DFT results

crystal; system; theory; remark; result
α-cristobalite SiO2(101) with 4.9 single silanols per nm²; "Hf atom (in a molecule with no bond to the surface; bonded to 3 N and 5 C) of intact adsorbed HfCp(NMe2)3, coverage 0.61 per nm²"; r2SCAN+rVV10; -; "shortest bond length Hf-N 2.02 Å; longest bond length Hf-N 2.13 Å; shortest bond length Hf-C 2.50 Å; longest bond length Hf-C 2.56 Å; height above the adsorbate-free surface's top heavy atom 3.1 Å"
β-Si3N4(0001) surface with 6.0 NH2 and 6.0 NH groups per nm²; "Hf atom (in F5H5HfN3W; bonded to 3 N and F, and to 3 N of the surface) of the adsorbed product of the step Hf-N-H* + WF6 → Hf-N-WF5* + HF (earlier: HfCl4 binds at N-H and loses Cl as HCl, then NH3 replaces the grafted group's Cl with NH2, releasing HCl (three times)), coverage 0.67 per nm²"; r2SCAN+rVV10; the product may have lower forms; "shortest bond length Hf-N 2.07 Å; longest bond length Hf-N 2.33 Å; bond length Hf-F 2.26 Å; shortest bond length Hf-N (to the surface) 2.17 Å; longest bond length Hf-N (to the surface) 2.36 Å; height above the adsorbate-free surface's top heavy atom 0.8 Å"
OH-terminated m-HfO2(-111) (terminal OH: 2.3 nm⁻², bridging OH: 2.3 nm⁻²); "Hf atom (in C6H16HfN2; bonded to 2 N, and to 3 O of the surface) of the adsorbed product of the step O-H* + O-Hf(NEtMe)3* → (O)2Hf(NEtMe)2* + HNEtMe (earlier: Hf(NEtMe)4 binds at O-H and loses NEtMe as HNEtMe), coverage 0.76 per nm²"; r2SCAN+rVV10; the product may have lower forms; "shortest bond length Hf-N 2.02 Å; longest bond length Hf-N 2.23 Å; shortest bond length Hf-O (to the surface) 1.90 Å; longest bond length Hf-O (to the surface) 2.30 Å; height above the adsorbate-free surface's top heavy atom 0.5 Å"